[HSEsol] Ga3PAsSb (Imm2), (100) surface plane, 8.1 Å thick film: electron affinity = 3.86 eV
[DFT-PBE] TiWRu2 (P4/mmm), (110) surface plane, 12.5 Å thick film: surface energy = 2.40 J/m2
[revPBE] rock salt nickel hydride, (110) surface plane, 15.8 Å thick film: surface energy = 1.59 J/m2
[DFT-PBE] SnGeSi2O8 (Pm): energy of formation = -1.88 eV/atom
[DFT-PBE] rock-salt ScN (Fm-3m), V substituting for Sc, 1 in 16: substitution energy = 2.07 eV
[HSE06@PBE] PbSb2O3S3 (Cm), substitutional Sn impurity at the Sb site (Sn(Sb)), on 1 of 6 sublattice sites: calculated widest gap near the Fermi level = 1.464 eV, calculated gap between filled and empty levels = 0.957 eV, net spin moment of the cell = 1 μB, largest spin moment on one atom = 0.225 μB
[vdW-DF-cx] C54-titanium disilicide, (001) surface plane, 4.2 Å thick film (remark: doubtful: it includes the strain energy of another functional's geometry): surface energy = 2.20 J/m2
[DFT (LDA)] rhombohedral aluminum carbide, neutral Al vacancy (V(Al)) (site 2 of 2), calculated in a cell of 28 atoms (remark: doubtful): net spin moment of the cell = 0.118 μB, largest spin moment on one atom = 0.036 μB